Ge3N4 (#176), β-Si3N4-type structure, in shear on (01-10) along [0001], other stresses relaxed / DFT (PBEsol) (remark: the same calculation in r2SCAN missed its lab check) / ideal shear strength (first maximum of the true stress): 10.8 GPa